Calculated properties

Within HSE06-D3//r2SCAN+rVV10, Si2Cl6 adsorbed on bare Si(100), with buckled dimers (p(2×2)) (coverage 0.85 per nm², reacted: split into Si2Cl5 (on Si) and Cl (on Si), 1 Si-Cl bond opened) (remark: the same calculation in r2SCAN+rVV10 missed its lab check; other products may be lower) is found to have an energy change on reactive adsorption of the gas-phase molecule (negative if exothermic) of -3.11 eV.
Within RPBE-D3//r2SCAN+rVV10, acetylacetone (enol) adsorbed on amorphous SiO2 with 4.1 Si-CH3 per nm² (coverage 0.69 per nm², reacted: C6H11O2 (with CH3 from the surface, on Si), 1 O-H bond opened and 1 C-C and 1 O-H bonds formed) (remark: not checked against measurements; one small patch, and a learned potential made the glass; other products may be lower) is found to have an energy change on reactive adsorption of the gas-phase molecule (negative if exothermic) of -1.12 eV.